N dangling bond (backed by two Si) with added H near the interface of SiO2 on Si3N4 (model 2), 2.7 Å into the a-Si3N4 from interface 2 / HSE06 (remark: one site in one model) / M_tot (spin) for charge state 0: 0.00 Bohr magnetons
gas-phase reaction Rh(Me-amd)(CO)2 → Rh(Me-amd)(CO) + CO, Me-amd: N,N'-dimethylacetamidinate / ωB97M-V//PBE0-D3(BJ) (remark: not checked against measurements) / molar reaction enthalpy at 298 K: 198.1 kJ mol⁻¹
reaction Ti(CH3)(Cp)* → Ti(Cp)* + CH3* on Si-terminated C54-TiSi2(111) / harmonic transition-state theory on optB88-vdW//rev-vdW-DF2 (remark: the same calculation in rev-vdW-DF2 missed its lab check on barriers) / log10 k_f(200 °C) in s⁻¹: 11.4 / log10 k_f(300 °C) in s⁻¹: 11.7 / log10 k_f(400 °C) in s⁻¹: 11.8 / common logarithm of the rate constant of the back reaction in s⁻¹ per site, at 300 °C and unit coverages: 1.4
CF3⁻ formation via As atom loss upon electron attachment to gas-phase As(CF3) / CCSD(T)//ωB97X-D3(BJ) (remark: not checked against measurements) / reaction threshold energy from thermochemistry at 0 K: 0.47 eV
Pd3Bi2Se2 (C2/m, #12), r2SCAN-optimized geometry, lattice parameters a > b > c / PBEsol + Boltzmann transport with a constant mean free path (remark: not checked against measurements) / orbital MR (B ⊥ I, Bλ = 100 T nm, three-axis average): 1.6 % / orbital MR (B ⊥ I, Bλ = 1000 T nm, three-axis average): 48 % / longitudinal orbital magnetoresistance Δρ/ρ at Bℓ = 100 T nm, averaged over three axes: 0.80 % / longitudinal orbital magnetoresistance Δρ/ρ at Bℓ = 1000 T nm, averaged over three axes: 17 %
TaH* on the N-terminated ε-TaN(10-11) surface / rev-vdW-DF2 (remark: this method missed its lab check) / energy of formation from Ta(s) and H2(g): 0.47 eV
bare monoclinic HfO2(001), ordered monolayer of the thiol C11H24OS (R-SH → RS* + H*, R = 11-hydroxyundecyl, H* on a surface anion), 3.79 molecules per nm², 1 per cell / r2SCAN+rVV10 on rev-vdW-DF2 geometries (remark: not checked against measurements) / SAM formation energy per molecule vs the unfunctionalized surface and gas-phase precursor (negative if exothermic): -2.77 eV
an isolated pair of neutral Mg and As atoms, lowest electronic state found, relative to the separate atoms / scalar-relativistic CCSD(T) (remark: not checked against measurements) / interatomic potential energy U(r) at r = 1.2 Å: 30.76 eV / interatomic potential energy U(r) at r = 1.3 Å: 21.80 eV / interatomic potential energy U(r) at r = 1.4 Å: 15.58 eV / interatomic potential energy U(r) at r = 1.5 Å: 11.16 eV / interatomic potential energy U(r) at r = 1.6 Å: 7.568 eV / interatomic potential energy U(r) at r = 1.8 Å: 3.103 eV